First-principles data

ZrSn2S6, P substituting for S (next to 1 Sn and 2 Zr) in a sheet, 8.33% P by HSE03 => CBM depth below vacuum 5.59 eV